DFT results

At the HSE06 level, the Au_Si-Na_i complex in Si-I (charge -1, spin 1/2, about C1 symmetry, nucleus: Si with 3 Si at 2.34 to 2.42 Å, 1 Au at 2.50 Å and 1 Na at 2.77 Å, with the most spin) (remark: the isotropic part lacks core polarization) shows an isotropic ²⁹Si hyperfine parameter A_iso of -207 MHz and a ²⁹Si dipolar hyperfine coupling T (A∥ = a_iso + 2T) of -32.2 MHz.
At the HSE06 level, the B_C-Si_C complex in 4H-SiC (4H polytype, charge 0, spin 1/2, on the quasi-cubic site of C and the quasi-cubic site of C, about C1 symmetry, nucleus: Si with 2 C at 1.85 Å, 1 B at 1.92 Å and 1 Si at 2.19 Å, 1.92 Å from the atom with the most spin) (remark: the isotropic part lacks core polarization) shows an isotropic ²⁹Si hyperfine parameter A_iso of -3.48 MHz and a ²⁹Si dipolar hyperfine coupling T (A∥ = a_iso + 2T) of -23.1 MHz.